Computed values

According to DFT (PBE), antiperovskite Fe3GaC (spin polarization neglected) (remark: doubtful: it includes the strain energy of another functional's geometry) has an energy relative to the ferromagnetically initialized state of 67.44 meV per Fe atom.
At the r2SCAN meta-GGA level, SnFeGe (space group Ima2) (antiferromagnetic order between adjacent (100) planes) (remark: doubtful: it includes the strain energy of another functional's geometry) shows an energy relative to the ferromagnetically initialized state of 436.0 meV per Fe atom.
At the DFT-LDA level, D019 Fe3Sn (space group P63/mmc) (no spin) (remark: doubtful: it includes the strain energy of another functional's geometry) shows an energy relative to the ferromagnetically initialized state of 255.2 meV per Fe atom.
At the DFT (PBE) level, Fe2PtPd (space group P4/mmm) (antiferromagnetic order between adjacent (110) planes) (remark: doubtful: it includes the strain energy of another functional's geometry) shows an energy relative to the ferromagnetically initialized state of 73.42 meV per Fe atom.
According to DFT (PBEsol), Fe2CO (space group R-3m) (antiferromagnetic order between adjacent (11-20) planes) (remark: doubtful: it includes the strain energy of another functional's geometry) has an energy relative to the ferromagnetically initialized state of 59.98 meV per Fe atom.
At the DFT (PBEsol) level, ScBiFe2O6 (space group R3) (spin polarization neglected) (remark: doubtful: it includes the strain energy of another functional's geometry) shows an energy relative to the ferromagnetically initialized state of 62.15 meV per Fe atom.
At the PBE+U level, franklinite (zinc iron oxide) (spin polarization neglected) (remark: doubtful: it includes the strain energy of another functional's geometry) shows an energy relative to the ferromagnetically initialized state of 2349 meV per Fe atom.
According to WC, hexagonal iron monogermanide (spin polarization neglected) (remark: doubtful: it includes the strain energy of another functional's geometry) has an energy relative to the ferromagnetically initialized state of 186.7 meV per Fe atom.